- surface-bound C atom on a slab of NiSi(010) with Ni and Si in the top layer, lattice setting b < a < c, 1.7 × 10¹⁴ C atoms/cm², preferred site: rev-vdW-DF2 (remark: this method missed its lab check on pure metals) C adsorption energy relative to gas-phase CH$_4$ − 2 H$_2$ (negative = exothermic) 1.76 eV
- adsorbate-free InP(111)A in its (2×2) phase, reaction As2(g) → As2* (adsorption of a growth species), A = 1.80 nm² per surface cell: ωB97M-V//r2SCAN+rVV10 (remark: not checked against measurements) reaction energy for adsorption (negative if exothermic) -1.04 eV
- InN(10-10) clean surface, reaction InCH3(g) → InCH3* (adsorption of a growth species), A = 1.61 nm² per surface cell: r2SCAN+rVV10 (remark: not checked against measurements) reaction energy for adsorption (negative if exothermic) -2.65 eV
- clean GaAs(001)-c(4×4)α, reaction As4(g) → As4* (adsorption of a growth species), 1.28 nm² cell: RPBE//r2SCAN+rVV10 (remark: not checked against measurements) reaction energy for adsorption (negative if exothermic) 0.08 eV
- B(ads) on the Sc-terminated (010) face of ScSi, c shortest, b longest, 1.7 B atoms per nm², ground-state site: r2SCAN+rVV10 on rescaled rev-vdW-DF2 geometries (remark: the same calculation in rev-vdW-DF2 missed its lab check on pure metals) E$_{ad}$ of B with μ_B = E(BH$_3$) − (3/2) E(H$_2$) (gas-phase molecules, negative if exothermic) 0.61 eV
- atomic C on the Si/Ti-terminated C54-TiSi2(131) surface, a < b < c setting, C coverage 1.4 nm⁻², lowest-energy site: BEEF-vdW on rescaled rev-vdW-DF2 geometries (remark: the same calculation in rev-vdW-DF2 missed its lab check on pure metals) C adsorption energy relative to gas-phase CH$_4$ − 2 H$_2$ (negative = exothermic) 1.80 eV
- one HF molecule on free-standing graphene with a trivacancy: HSE06-D3(BJ) on r2SCAN+rVV10 geometries (remark: r2SCAN+rVV10 missed its lab check on the few such cases measured; the molecule can also react with the sheet) E$_{ad}$ at the equilibrium physisorption distance (negative means bound) -0.191 eV
- chemisorbed S on stepped Ir(211), 1.4 × 10¹⁴ S atoms/cm², lowest-energy position: BEEF-vdW on rescaled rev-vdW-DF2 geometries (remark: the same calculation in rev-vdW-DF2 missed its lab check on pure metals) energy change on adsorbing one sulfur atom from gaseous H$_2$S, leaving H$_2$ in the gas phase (negative if energy is released) -2.29 eV
- atomic B on the N-terminated ε-TaN(10-11) surface, 1.2 × 10¹⁴ B atoms/cm², lowest-energy position: BEEF-vdW on rescaled rev-vdW-DF2 geometries (remark: the same calculation in rev-vdW-DF2 missed its lab check on pure metals) E$_{ad}$ of B with μ_B = E(BH$_3$) − (3/2) E(H$_2$) (gas-phase molecules, negative if exothermic) -0.17 eV